First-principles data

Hf₀.₅Zr₀.₅O₂:Mn (9.38 cat%) in the monoclinic P21/c phase with compensating V_O on 4.69% of sites, stress-free, one quasi-random Zr15Hf14Mn3O61 cell; HSE06 on r²SCAN+rVV10 geometries (remark: not checked against measurements); HOMO offset relative to the polar orthorhombic Pca2_1 phase, with levels aligned at the anions: -0.16 eV; E_CBM − E_CBM(polar Pca21 phase), aligned at the anions: -0.05 eV
V_O with added H near the a-HfO₂/a-In₃GaZn₂O₈ interface, 0.0 Å into the amorphous HfO2 from interface 2; hybrid DFT (HSE06) (remark: one site in one model; includes a wider rearrangement of the stack; a lower structure may be missing; the passivant doesn't stay bonded at the defect; not checked against measurements); binding energy of H relative to interstitial H at 5.6 Å into the amorphous HfO₂, positive for bound, E_F at the a-In₃GaZn₂O₈ VBM: 0.07 eV; E_bind (> 0 if bound) relative to interstitial H 5.6 Å into amorphous HfO₂, E_F at mid-gap (a-In₃GaZn₂O₈): 0.07 eV; E_B, positive when bound, relative to interstitial H 5.6 Å deep in amorphous HfO₂, E_F = E_CBM of amorphous In₃GaZn₂O₈: 0.07 eV
bare W(110), reaction Hf(NEtMe)4 → Hf(NEtMe)3* + NEtMe* (Hf(NEtMe)4 = tetrakis(ethylmethylamido)hafnium) at a full inhibitor layer of (dimethylamino)trimethylsilane (bound by SiMe3(NMe2) → SiC5H14N* + ½ H2; 2.0 per nm²), 1.48 nm² cell; rev-vdW-DF2//r²SCAN+rVV10 (remark: not checked against measurements; the inhibitors move aside, over an unknown barrier); transition-state level, with the zero of energy at the separated reactants: 1.80 eV; change in transition-state energy due to the inhibitor (inhibited − uninhibited, most favorable site on each): 4.50 eV; ΔE_rxn (separated reactants → adsorbed products): 0.92 eV
HCl on hydroxylated rutile SnO₂ (110) with 4.7 on-top OH and 4.7 bridging OH groups per nm², coverage 0.78 per nm², reacted: split into Cl (unbound) and H (on O), 1 Cl-H bond opened; r²SCAN+rVV10 (remark: not checked against measurements; depends on the slab's thickness; other products may be lower); E_ads for reactive adsorption from the gas phase (negative if exothermic): -0.81 eV
monoclinic HfO2 [P21/c], Y on Hf's site next to interstitial H, charge 0, atom: Y with 7 O at 2.15 to 2.35 Å and 1 H at 2.71 Å, part of the defect; PBEsol ΔSCF on r²SCAN geometries (remark: such values missed their lab check, which had only other elements); Y 3d core-level shift with respect to Y_Hf in the -1 charge state: 0.41 eV
wurtzite GaN [P63mc], Ca on Ga's site, net spin 1 μB at charge 0 and 0 μB at charge -1; DD-r²SCAN + one-dimensional multiphonon theory with HSE06 coupling (remark: from an extrapolated curve; near or past the s-wave limit, so it only shows fast capture; such values missed their lab check badly, and real capture can be far faster); hole trapping cross-section at 300 K, direct multiphonon mechanism, trap charge -1 before capture: 2.6e-13 cm²
2H-molybdenum(IV) telluride [P6₃/mmc], Cuᵢ; DD-RSH-CAM (remark: a lower state may be missing; this method missed its lab check); most positive stable charge: 1 e; lowest value of q among the stable charge states: 0.00 e
Zr(NMe2)4 adsorbed on amorphous SiO2 with 4.1 OH per nm², coverage 0.69 per nm², intact; rev-vdW-DF2//r²SCAN+rVV10 (remark: the same calculation in r2SCAN+rVV10 missed its lab check; one small patch, and a learned potential made the glass; the surface is metastable, as it has a lower form; at best metastable, as a reacted form is lower in r2SCAN+rVV10); E_ads (negative for stable adsorption): -0.87 eV
bare Mo(110), bis(acetylacetonato)dioxomolybdenum adsorbed on a full inhibitor layer of (dimethylamino)trimethylsilane (bound by SiMe3(NMe2) → SiC5H14N* + ½ H2; 2.0 per nm²), 1.54 nm² cell; r²SCAN+rVV10 (remark: not checked against measurements; the inhibitors move aside, over an unknown barrier); energy change on adsorption of the intact molecule (negative if bound): -3.69 eV
otherwise H-terminated Si(001)-(2×1), reaction GeH2* → Ge* + H2(g) (elimination from an adsorbed fragment; the group's H leaves with one of its own H atoms) bridging the two atoms of one dimer (Si and Si), 2.36 nm² cell; r²SCAN+rVV10 (remark: not checked against measurements); net reaction energy to the desorbed, separated products: 1.00 eV
a-Si₃N₄ slab terminated by NH₂ (4.3 nm⁻²) and NH (4.3 nm⁻²), reaction tBuCOOH → O2CtBu* + H* (by O-H scission, opening one of the surface's Si-N bonds; tBuCOOH = pivalic acid), 1.16 nm² cell, gas at 10 Pa; transition-state theory on ωB97M-V//r²SCAN+rVV10 (remark: r2SCAN+rVV10 missed its lab check on sticking probabilities; its edge-sharing tetrahedra may be unusually reactive; one patch of a glass that a learned potential made; the product can fall back, so it assumes a further step that takes 1 s; the slab has a lower form); log10(r_net / s⁻¹) per site at 150 °C, competing reactions neglected: 2.4; log10(r_net / s⁻¹) per site at 250 °C, competing reactions neglected: -0.6; log10(r_net / s⁻¹) per site at 350 °C, competing reactions neglected: -2.7; log10(r_net / s⁻¹) per site at 450 °C, competing reactions neglected: -4.2
Sb-for-In substitution in a freestanding monolayer of InSe; r²SCAN+rVV10 (remark: such values missed their lab check); (-/0) acceptor level above the valence band: 2.10 eV; (-/0) acceptor level below the conduction band: -0.03 eV; (0/-1) transition level referenced to vacuum: -4.17 eV; (2-/-) double acceptor level above the valence band: 2.72 eV; (2-/-) double acceptor level below the conduction band: -0.65 eV; (-1/-2) transition level referenced to vacuum: -3.55 eV